- isolated Rh adatom on Rh(111) with 0.25 ML of Ag substituted into the surface layer: transition-state theory on PBEsol (remark: not checked against measurements; functionals disagree on its spin; the added element's arrangement is assumed) single-path hopping rate in the most favourable direction at 25 °C 7.6e-05 s⁻¹, single-path hopping rate in the most favourable direction at 100 °C 0.16 s⁻¹, single-path hopping rate in the most favourable direction at 250 °C 920 s⁻¹, single-path hopping rate in the most favourable direction at 400 °C 110000 s⁻¹
- a single Co adatom on one layer of pseudomorphic Co on Cu(100): transition-state theory on RPBE with PBEsol's prefactor (remark: not checked against measurements; the added element's arrangement is assumed) single-path hopping rate in the most favourable direction at 25 °C 5.2 s⁻¹, single-path hopping rate in the most favourable direction at 100 °C 1200 s⁻¹, single-path hopping rate in the most favourable direction at 250 °C 620000 s⁻¹, single-path hopping rate in the most favourable direction at 400 °C 1.9e+07 s⁻¹
- W adatom on Re(0001): transition-state theory on r²SCAN+rVV10 (remark: this method missed its lab check on barriers) single-path hopping rate in the most favourable direction at 25 °C 2.1e+06 s⁻¹, single-path hopping rate in the most favourable direction at 100 °C 3.4e+07 s⁻¹, single-path hopping rate in the most favourable direction at 250 °C 8e+08 s⁻¹, single-path hopping rate in the most favourable direction at 400 °C 4.6e+09 s⁻¹
- a single Mo adatom on Co(0001) with Pt in a quarter of its top layer: transition-state theory on RPBE (remark: not checked against measurements; functionals disagree on its spin; the added element's arrangement is assumed) single-path hopping rate in the most favourable direction at 25 °C 30 s⁻¹, single-path hopping rate in the most favourable direction at 100 °C 5900 s⁻¹, single-path hopping rate in the most favourable direction at 250 °C 2.5e+06 s⁻¹, single-path hopping rate in the most favourable direction at 400 °C 7e+07 s⁻¹
- single Cu atom adsorbed on the Cl-passivated Si(100)-2×1 surface with one Cl per dimer atom: transition-state theory on rev-vdW-DF2 with r²SCAN+rVV10's prefactor (remark: the same calculation in r2SCAN+rVV10 missed its lab check on barriers; the adatom is metastable, as it's lower once it enters or rearranges the surface) single-path hopping rate in the most favourable direction at 25 °C 4.1e+09 s⁻¹, single-path hopping rate in the most favourable direction at 100 °C 1.7e+10 s⁻¹, single-path hopping rate in the most favourable direction at 250 °C 8.7e+10 s⁻¹, single-path hopping rate in the most favourable direction at 400 °C 2.2e+11 s⁻¹
- isolated Cu_ad on Ir(111) (biaxial tension, ε = 3%): transition-state theory on r²SCAN+rVV10 (remark: not checked against measurements; the program warned about an electronic state; only a scale, as the barrier is under 3 kT) single-path hopping rate in the most favourable direction at 400 °C 1.4e+11 s⁻¹
- a single Cu adatom on one layer of pseudomorphic Al on Ru(0001): transition-state theory on PBEsol with r²SCAN+rVV10's prefactor (remark: not checked against measurements; the added element's arrangement is assumed; only a scale, as the barrier is under 3 kT) single-path hopping rate in the most favourable direction at 25 °C 1.3e+11 s⁻¹, single-path hopping rate in the most favourable direction at 100 °C 2.2e+11 s⁻¹, single-path hopping rate in the most favourable direction at 250 °C 4.3e+11 s⁻¹, single-path hopping rate in the most favourable direction at 400 °C 6.2e+11 s⁻¹
- isolated Cl atom on a single WSe₂ layer: transition-state theory on r²SCAN+rVV10 (remark: this method missed its lab check on barriers; the prefactor is assumed, and may be tenfold off) single-path hopping rate in the most favourable direction at 25 °C 3.9e+10 s⁻¹, single-path hopping rate in the most favourable direction at 100 °C 1.4e+11 s⁻¹
- single W adatom on Ti(1 ML, pseudomorphic)/Ta(110): transition-state theory on RPBE with PBEsol's prefactor (remark: not checked against measurements; the added element's arrangement is assumed) single-path hopping rate in the most favourable direction at 25 °C 120000 s⁻¹, single-path hopping rate in the most favourable direction at 100 °C 4e+06 s⁻¹, single-path hopping rate in the most favourable direction at 250 °C 2.1e+08 s⁻¹, single-path hopping rate in the most favourable direction at 400 °C 1.8e+09 s⁻¹
- isolated Os atom on a single MoS₂ layer: transition-state theory on PBEsol with r²SCAN+rVV10's prefactor (remark: the same calculation in r2SCAN+rVV10 missed its lab check on barriers) single-path hopping rate in the most favourable direction at 25 °C 2.8e-14 s⁻¹, single-path hopping rate in the most favourable direction at 100 °C 7e-09 s⁻¹, single-path hopping rate in the most favourable direction at 250 °C 0.010 s⁻¹, single-path hopping rate in the most favourable direction at 400 °C 26 s⁻¹
- single W adatom on a 1.5% biaxially compressed W(110) surface: transition-state theory on RPBE with r²SCAN+rVV10's prefactor (remark: not checked against measurements) single-path hopping rate in the most favourable direction at 25 °C 0.00080 s⁻¹, single-path hopping rate in the most favourable direction at 100 °C 0.95 s⁻¹, single-path hopping rate in the most favourable direction at 250 °C 3100 s⁻¹, single-path hopping rate in the most favourable direction at 400 °C 270000 s⁻¹
- a single Cu adatom on Ge(100)-(2×1), with one H on each dimer atom: transition-state theory on rev-vdW-DF2 with r²SCAN+rVV10's prefactor (remark: the same calculation in r2SCAN+rVV10 missed its lab check on barriers; the adatom is metastable, as it's lower once it enters or rearranges the surface; the prefactor is assumed, and may be tenfold off; only a scale, as the barrier is under 3 kT) single-path hopping rate in the most favourable direction at 25 °C 1.4e+11 s⁻¹, single-path hopping rate in the most favourable direction at 100 °C 2.4e+11 s⁻¹, single-path hopping rate in the most favourable direction at 250 °C 4.3e+11 s⁻¹, single-path hopping rate in the most favourable direction at 400 °C 5.9e+11 s⁻¹
- W adatom on Al(111): transition-state theory on PBEsol (remark: the same calculation in r2SCAN+rVV10 missed its lab check on barriers; functionals disagree on its spin; the prefactor is assumed, and may be tenfold off) single-path hopping rate in the most favourable direction at 25 °C 2.8e+09 s⁻¹, single-path hopping rate in the most favourable direction at 100 °C 1.6e+10 s⁻¹, single-path hopping rate in the most favourable direction at 250 °C 1.3e+11 s⁻¹, single-path hopping rate in the most favourable direction at 400 °C 4.6e+11 s⁻¹
- one adsorbed Cu atom on the bare (100) surface of ZrN: transition-state theory on rev-vdW-DF2 with r²SCAN+rVV10's prefactor (remark: the same calculation in r2SCAN+rVV10 missed its lab check on barriers; the search for paths was incomplete; the program warned about an electronic state; only a scale, as the barrier is under 3 kT) single-path hopping rate in the most favourable direction at 25 °C 1e+11 s⁻¹, single-path hopping rate in the most favourable direction at 100 °C 1.8e+11 s⁻¹, single-path hopping rate in the most favourable direction at 250 °C 3.3e+11 s⁻¹, single-path hopping rate in the most favourable direction at 400 °C 4.6e+11 s⁻¹
- a single Ir adatom on Mo(110), with half a layer of O in threefold hollows (2×1): transition-state theory on r²SCAN+rVV10 (remark: this method missed its lab check on barriers; the adatom is metastable, as it's lower once it enters or rearranges the surface) single-path hopping rate in the most favourable direction at 25 °C 1.3e-06 s⁻¹, single-path hopping rate in the most favourable direction at 100 °C 0.0061 s⁻¹, single-path hopping rate in the most favourable direction at 250 °C 91 s⁻¹, single-path hopping rate in the most favourable direction at 400 °C 19000 s⁻¹
- one adsorbed Si atom on the bare (10-10) surface of AlN: transition-state theory on r²SCAN+rVV10 (remark: this method missed its lab check on barriers; only a scale, as the barrier is under 3 kT) single-path hopping rate in the most favourable direction at 100 °C 2.9e+11 s⁻¹, single-path hopping rate in the most favourable direction at 250 °C 6.3e+11 s⁻¹, single-path hopping rate in the most favourable direction at 400 °C 9.6e+11 s⁻¹
- Ru adatom on Ag(100): transition-state theory on PBEsol with r²SCAN+rVV10's prefactor (remark: the same calculation in r2SCAN+rVV10 missed its lab check on barriers) single-path hopping rate in the most favourable direction at 25 °C 4.5e-05 s⁻¹, single-path hopping rate in the most favourable direction at 100 °C 0.12 s⁻¹, single-path hopping rate in the most favourable direction at 250 °C 890 s⁻¹, single-path hopping rate in the most favourable direction at 400 °C 130000 s⁻¹
- single Mn adatom on θ-TaN(0001), with a full layer of NH in the places of the next N: transition-state theory on rev-vdW-DF2 (remark: the same calculation in r2SCAN+rVV10 missed its lab check on barriers; an idealized termination) single-path hopping rate in the most favourable direction at 25 °C 0.033 s⁻¹, single-path hopping rate in the most favourable direction at 100 °C 25 s⁻¹, single-path hopping rate in the most favourable direction at 250 °C 49000 s⁻¹, single-path hopping rate in the most favourable direction at 400 °C 3.3e+06 s⁻¹